| crystal | case | theory | remark | core-level O 1s binding energy (from the vacuum level of the adsorbate-free surface, calibrated to one measured line) [eV] | core-level O 1s binding-energy shift (relative to the substrate's own line) [eV] |
|---|---|---|---|---|---|
| α-cristobalite SiO2(101) with 2.4 OSiMe3 and 2.4 OH per nm² | O atom (in C3H6O; bonded to C, and to Si of the surface) of reacted acetone (turned into C4H9O (with CH3 from the slab, on Si)), coverage 0.61 per nm² | PBEsol ΔSCF on r²SCAN+rVV10 geometries | its lab check passed, but had no case like this; one of several forms of this termination; other products may be lower | 536.34 | -0.88 |
| hydroxyl-covered monoclinic HfO₂(1̄11) with OH densities of 2.3 nm⁻² (terminal) and 2.3 nm⁻² (bridging) | O atom (in C13H17HfO; bonded to C and Hf, and to Hf of the surface) of the adsorbed product of the step O-H* + Hf(MeCp)2Me(OMe) → O-Hf(MeCp)2(OMe)* + CH4, adsorption density 0.76 nm⁻² | HSE06 ΔSCF on r²SCAN+rVV10 geometries | its lab check passed, but had no case like this; the product may have lower forms | 536.87 | 1.68 |